Computed values

According to LDA, TlSe-type thallium indium disulfide has a ΔEf of -0.61 eV atom⁻¹.

According to PET-OMAD-S (machine-learned potential), RuRhAl2 intermetallic (P4/mmm) (1 + 1 superlattice) has a ΔEf of -0.90 eV atom⁻¹.

At the PBEsol level, In2AlP2Sb (I-4m2) shows a ΔEf of -0.21 eV atom⁻¹.

At the PBEsol level, ordered Hf0.5Zr0.5N (R3m) shows a ΔEf of -1.53 eV atom⁻¹.